When a neutral Mg vacancy defect (Vac_Mg) in ordered Mg0.25Hg0.75Te [No. 31] (32-atom simulation cell, with respect to the elemental phases) is calculated with HSE06 (remark: doubtful: it includes the strain energy of another functional's geometry), the formation energy E_f is 3.8 eV.
We ran PBEsol on neutral P on the As site (P_As) (site 4 of 5) in InAl7PAs7 [No. 8] (32-atom simulation cell, with respect to the elemental phases) and found that its formation energy E_f is -0.2 eV.
When neutral K on the Rb site in Rb2K2OBr2 [I4/mmm, #139] (35-atom supercell, referenced to the pure elements) is calculated with r²SCAN+D3(BJ)-ATM, the formation energy E_f is 0.0 eV.
We ran HSE06 on neutral Sn on the Ge site (Sn_Ge) (next to 5 S and 1 Se) in Sn8Ge2S9Se [No. 1] (40-atom simulation cell, with respect to the elemental phases) (remark: doubtful: it includes the strain energy of another functional's geometry) and found that its formation energy E_f is -0.3 eV.